Simulation summary

Q: What does r2SCAN+rVV10 give for a surface Ni atom (bonded to 6 Al and 4 Ni, and to O of the adsorbate; 0.2 Å below the adsorbate-free surface's top heavy atom) beside reacted N2O (split into N2 (on Ni) and O (on Al and Ni)) on bare NiAl(110) (coverage 1.08 per nm²) (remark: other products may be lower)?
A: The minimum bond distance r_min(Ni–Al) is 2.40 angstrom, the distance from Ni to its farthest bonded Al neighbor is 2.59 angstrom, the d_min(Ni–Ni) is 2.68 angstrom, the length of the longest nickel–nickel bond is 2.91 angstrom and the substrate–adsorbate bond distance d(Ni–O) is 1.98 angstrom.

Task: estimate the transition-state theory on rev-vdW-DF2//r2SCAN+rVV10 (no better than guessing on published processes) result for the initial uptake of bis(cyclopentadienyl)dimethylhafnium with no inhibitor on bare Ru(0001) versus amorphous HfO2 with 6.7 OH per nm² (precursor at 10 Pa) (remark: this method missed its lab check on sticking probabilities; first steps on ideal surfaces, not a film's selectivity; one patch of a glass that a learned potential made; this approach missed its lab check on selectivity; uptake on Ru(0001) may be too high).
Answer: log10(R_Ru(0001)/R_HfO2) for uptake at 150 °C 3.8, log10(R_Ru(0001)/R_HfO2) for uptake at 250 °C 4.3 and log10(R_Ru(0001)/R_HfO2) for uptake at 350 °C 4.7

Q: What does B3LYP-D4/C-PCM give for the second intermediate in the aqueous cleavage of the Si-N bond of Si(NHSiH3)2(NH2)-NHSiH3 (a cluster model of silicon nitride) by F⁻ (3 further explicit waters, etchant at 1 mol/L, associative path; at this point: adduct)?
A: The interatomic distance r(Si-N) for the bond to the departing group is 2.016 angstrom, the d(Si–F) of the new bond is 1.748 angstrom and the ∠(new ligand–central atom–leaving group) is 179 degrees.

Q: What does transition-state theory on optB88-vdW//r2SCAN+rVV10 give for the reaction [C2H2N3]H* + HfCp(NMe2)3 → [C2H2N3]Hf(C5H5)(NMe2)2* + HNMe2 (HfCp(NMe2)3 = (cyclopentadienyl)tris(dimethylamido)hafnium) at a full inhibitor layer of 1,2,4-triazole (bound by triazole → C2H3N3*; 3.8 per nm²), less one molecule per cell, on bare Ru(0001) (1.57 nm² cell, gas at 10 Pa) (remark: not checked against measurements; an unconfirmed saddle; the separated products may be too high; with estimated vibrations)?
A: The log10 of the site-normalized net reaction rate in s⁻¹ at 150 °C, with competing channels neglected is 1.7, the log10 of the site-normalized net reaction rate in s⁻¹ at 250 °C, with competing channels neglected is 0.1 and the log10 of the site-normalized net reaction rate in s⁻¹ at 350 °C, with competing channels neglected is -1.0.

Q: What does a collision-limit estimate on CCSD(T)//PBE0-D3(BJ) give for the gas-phase reaction AlMeCl2(NCMe) → AlMeCl2 + MeCN (NCMe: acetonitrile) (remark: not checked against measurements)?
A: The common logarithm of an upper bound on the high-pressure-limit rate constant in s⁻¹ at 200 °C is 6.3, the common logarithm of an upper bound on the high-pressure-limit rate constant in s⁻¹ at 300 °C is 8.2 and the common logarithm of an upper bound on the high-pressure-limit rate constant in s⁻¹ at 400 °C is 9.5.

Task: estimate the RPBE on rescaled r2SCAN geometries result for a free-standing wire, 0.58 nm across and running along [110], of tetragonal moly disilicide (I4/mmm, tetragonal) (9 atoms per repeat, as Mo3Si6, 300 K, current along the wire) (remark: not checked against measurements; partly reconstructed from the ideal cut; gapped, so only thermal carriers conduct and the value is very unsure).
Answer: ballistic Landauer conductance 0.0513 G₀, ballistic conductance normalised to cross-sectional area 0.0147 ×10¹⁵ S/m², ballistic conductance per unit area normalised by its bulk value 0.127 and (σ/τ)/(σ/τ)_bulk at equal constant τ 0.0489

Q: What does HSE06 give for C on B's site in BN (F-43m) (in its lowest form at each charge) (remark: not checked against measurements)?
A: The one third of the trace of the isotropic elastic dipole tensor, Tr(P)/3, in the +1 charge state with the Fermi energy at the valence-band edge (positive if the defect expands the lattice) is -3.1 eV.

Q: What does LAK on r2SCAN geometries give for a Zn atom (neighbours O at 1.94, 2.01, 2.05 and 2.11 Å; H at 1.73 Å; nearest metal Zn at 2.84 Å; 1.73 Å from the defect) at interstitial H (charge 0; as H on metal; nearest metals Zn at 1.7 Å, Zn at 1.8 Å, Zn at 3.0 Å, Zn at 3.2 Å and Zn at 3.3 Å) in a-GaZnO (Ga:Zn = 1:5) (remark: a learned potential made the glass; this form is never the stable one in HSE06)?
A: The Ns↑ − Ns↓ in the atom's PAW sphere is -0.006 electrons, the spin-up minus spin-down p occupancy of the atom's PAW sphere is 0.001 electrons and the d-orbital spin population in the atom's PAW sphere is 0.085 electrons.